Computed values

- 1T-tin diselenide, 2D sheet, 4 layers: r²SCAN+D3(BJ) cleavage energy E<sub>cl</sub> 0.31 J/m2
- rhombohedral Sb<sub>2</sub>SeTe<sub>2</sub> (#166), 2D sheet, 3 layers: PBE+D3(BJ) cleavage energy E<sub>cl</sub> 0.46 J/m2
- monoclinic Hf<sub>2</sub>ZrSe<sub>3</sub>Te<sub>3</sub> (#8), 2D sheet, 2 layers: optB88-vdW cleavage energy E<sub>cl</sub> 0.39 J/m2
- Sn2S3Se (C2/m), sheet, 2 layers: r²SCAN+D3(BJ) cleavage energy E<sub>cl</sub> 0.30 J/m2